Compound  Symmetry  Case  experiment  Theory  Result
In5As4P  C2, no. 5  -  -  r²SCAN+rVV10  density ρ 5.45 g/cm³; formation energy ΔEcp relative to the most competing phases 2 meV atom⁻¹; cohesion energy 3.26 eV atom⁻¹
Li2NiN  P-3m1  -  -  r2SCAN  shear modulus of elasticity 43 GPa; modulus of elasticity 110 GPa
BiGeS4  P1  no spin  -  r²SCAN+rVV10  density ρ 4.42 g/cm³; cohesion energy 3.40 eV atom⁻¹
ZrTc(210) surface  Pm-3m, no. 221  -  -  r2SCAN  electron work function 3.69 eV
Cs4Bi3O2F15  Pmm2, no. 25  -  -  HSE06  calculated minimum direct band gap 3.94 eV; calculated fundamental gap including spin–orbit effects 3.97 eV
LaAlSiS5  C2/c, no. 15  -  -  r²SCAN+rVV10  magnetization M 0.00 Bohr magnetons per atom
SrInRuO5  C2/c, no. 15  -  -  r²SCAN+rVV10  ΔHf -1.93 eV atom⁻¹
CrNiC  Pmn2_1, no. 31  -  -  r2SCAN  site magnetic moment (max.) 2.18 Bohr magnetons; spontaneous magnetization 0.00 T; magnitude of the spin polarisation P at the Fermi energy 0.00 %; magnetic energy difference ΔE = E_other − EFM (lowest-energy other order) -33 meV per magnetic atom
NaMn2FeO4  Pmn2_1, no. 31  -  -  r²SCAN+U  magnetization M 0.62 Bohr magnetons per atom
zinc blende InAs  -  -  cohesive energy 3.1 eV per atom (298 K)  the RPA on formation and cohesion (on r²SCAN's orbitals)  cohesive energy E_coh from ACFDT-RPA 2.95 eV atom⁻¹
Nb2Mn3Zn  P6_3/mmc, no. 194  -  -  r2SCAN  K0 111 GPa
Ba3Sc2P4  I4_1/acd, no. 142  -  -  r2SCAN  V/N 30.9 Å3/atom